Computed values

- hydroxyl-terminated monoclinic HfO2 (-111) (terminal OH: 2.3 nm⁻², bridging OH: 2.3 nm⁻², H2O: 2.3 nm⁻²), surface O atom (bonded to 2 H and Hf; donating an H bond to Cl, donating an H bond to O; 0.3 Å below the adsorbate-free surface's top heavy atom) beside reacted Si2Cl6 (split into Cl4Si2 (on O) and 2 × Cl (on Hf)), coverage 0.76 per nm²: r2SCAN ΔSCF on r2SCAN+rVV10 geometries (remark: its lab check passed, but had no case like this; other products may be lower) O 1s core ionization energy (relative to the vacuum level of the surface with no adsorbate, calibrated using one experimental peak) 538.62 eV, O 1s chemical shift referenced to the substrate's own O 1s line 3.89 eV, O 1s BE shift from the substrate line (initial-state part only) 2.12 eV, core-hole screening contribution to the O 1s BE shift relative to the substrate signal 1.77 eV